When a N-for-O substitution in ordered Hf0.5Zr0.5O2 (Pc) (polar orthorhombic, layer-by-layer Hf/Zr ordering on (001), defect charge -1, O site (nearest neighbors: 2 Hf at 2.12–2.24 Å, 2 Zr at 2.15–2.26 Å)) is calculated with DFT-r2SCAN (remark: such values missed their lab check, which had only other elements; the frozen core may make Hf's shifts 10 to 20% too large), the initial-state Hf 4f core-level binding energy shift relative to the pristine crystal for an atom 2.1 Å from the defect center is -0.45 eV and the initial-state Hf 4f core-level binding energy shift relative to the pristine crystal for an atom 2.2 Å from the defect center is -0.36 eV.
When Al on Hf's site next to Al on Hf's site in monoclinic HfO2 (P21/c) (charge 0) is calculated with DFT-r2SCAN (remark: such values missed their lab check, which had only other elements; the frozen core may make Hf's shifts 10 to 20% too large), the initial-state Hf 4f core-level binding energy shift relative to the pristine crystal for an atom 3.3 Å from the defect center is 0.07 eV and the initial-state Hf 4f BE shift vs. the perfect crystal (avg. of 2 atoms, 5.0 Å from defect center) is -0.15 eV.